Simulation summary

When the band of the torsion of OH bonded to Si (2 modes per cell) at the reacting site before the step Hf-O-H* + HfCl4 → Hf-O-HfCl3* + HCl (earlier: HfCl4 binds at O-H and loses Cl as HCl, then H2O replaces the grafted group's Cl with OH, releasing HCl (three times)) on α-cristobalite SiO$_{2}$(101) surface with 4.9 single silanol groups per nm² (simulation cell of 1.6 nm²) is calculated with r2SCAN+rVV10 (remark: not checked against measurements), the IR band intensity per simulation cell (electric field along the surface normal) is 22 km/mol.